Calculated properties

6-atom manganese cluster on the (111) surface of silver, most stable isomer lying flat on the surface by r2SCAN+rVV10 → shortest Mn-Mn bond length in the cluster 2.67 Å, d<sub>min</sub> to surface Ag 2.70 Å, net atomic charge summed over the cluster, Bader method 1.99 e, sum of the Hirshfeld spin moments of the cluster atoms 0.0 μB, energy to detach the cluster from the support with its shape held frozen (positive if bound) 9.20 eV